DFT-PBEsol run on MoFeP in Pnma finished: density of states within about 0.4 eV of the Fermi level = 0.806 states/eV per atom
HSEsol run on silver(I) perrhenate(001) surface in I41/a, 8.7 Å film finished: ionization energy = 8.73 eV
SevenNet-l3i5 (machine-learned potential) run on ScAl2N3 in P-3m1, C_N (next to 1 Al and 4 Sc), 1 in 18 finished: substitution energy = 3.52 eV
DFT-PBE run on 2H-carborundum in P63mc finished: calculated band gap = 2.31 eV; vs experiment: band gap 3.2 eV (2H)
LDA (VWN) run on ScSbSeTe2 in R3m (remark: doubtful) finished: density of states within about 0.2 eV of the Fermi level = 0.022 states/eV per atom
optB86b-vdW run on MnFePtCo in P4mm, (110) surface, 8.0 Å film finished: density of states within about 0.2 eV of the Fermi level = 0.896 states/eV per atom, spin polarisation near the Fermi level = -37.95 %, largest spin moment on one atom = 3.783 μB
PET-OMAD-S (machine-learned potential) run on HfVB4 in Immm finished: bulk modulus = 238 GPa
rev-vdW-DF2 run on SnWTe4 in P-6m2, In substituting for Sn, 1 in 4 finished: substitution energy = 0.00 eV